First-principles data

Hf (No. 194), copper diffusion by exchange with a vacancy, on the Hf sublattice, in a pair with one Hf vacancy by r2SCAN meta-GGA => transition-state copper magnetic moment 0.0 μB, relaxation volume ΔV_rel at the transition state -14.6 Å^3, minimum Cu-Hf distance at the transition state 2.61 angstrom